| Formula | Functional | Remark | Adsorption free energy in the harmonic approximation at 200 °C and 10 Pa [eV] | Adsorption free energy in the harmonic approximation at 300 °C and 10 Pa [eV] | Adsorption free energy in the harmonic approximation at 400 °C and 10 Pa [eV] |
|---|---|---|---|---|---|
| CH3 adsorbed on Mo(110) | RPBE//rev-vdW-DF2 | the same calculation in rev-vdW-DF2 missed its lab check on binding energies | -0.81 | -0.56 | -0.31 |